First-principles data

We ran r2SCAN on KLaTc2O6 in P63/mmc and found that its magnetic moment is 0.00 μB per atom.

When LaI2Br in P-1, #2 is calculated with r2SCAN+rVV10, the magnetic moment is 0.00 μB per atom.